formula; space group; functional; result
monoclinic Cs2PbSe2; P21/c, #14; r2SCAN+rVV10; "density 5.10 g/cm³; energy above competing phases 20 meV/atom; cohesive energy 3.10 eV/atom"
hexagonal Ti2MoReRh2C3; P63mc, #186; r2SCAN; magnetic moment 0.0 μB per atom
orthorhombic Sc3As2; Pnma, #62; r2SCAN; formation energy -1.3 eV per atom
CaCdFeGaO5; P212121; r2SCAN; "largest atomic moment 3.79 μB; magnetisation 0.00 T; lead of parallel spins over the best other order -229 meV per magnetic atom"